| Formula | Space group | System | Method | Result |
|---|---|---|---|---|
| tetragonal Pb3HfZr2O9 | P4/mmm, No. 123 | at 10 gigapascals | PBE | lattice parameter a 4.099 angstrom; unit cell dimension c 12.30 angstrom; ρ 9.053 g/cc; mean nearest-neighbour distance 2.216 angstrom; average distance from the Zr site to its 6 nearest neighbors 2.052 angstrom |
| AlTaO4 | Cmc21 | +2.25% shear strain between [001] and [010] | PET-OMat-S (machine-learned potential) | strain energy Es 1.876 meV/atom; shear stress τ 2.191 GPa |